Formula & Symmetry & System & Functional & Substitutional energy [eV] \\
\hline
CsAuH3 & I4/mmm & Sr substituting for Cs, 1 in 6 & r²SCAN & 0.50 \\
Hf2GaAl3 & R-3m & Mn substituting for Hf, 1 in 8 & HSE06 & 1.53 \\